The Be-vacancy pair (BeB–VN) in cubic boron nitride (charge +1, spin 1/2, about C3v symmetry, nucleus: B with 4 N at 1.55 to 1.60 Å, 2.4 Å from the atom with the most spin, mean of 6 alike) was studied in r²SCAN on HSE06 geometries (remark: in a test radical the isotropic part was over 25% off the all-electron value), where its a_iso(¹¹B) equals 5.61 MHz and its axial part b of the boron-11 hyperfine tensor (where A∥ = a + 2b) equals 0.91 MHz.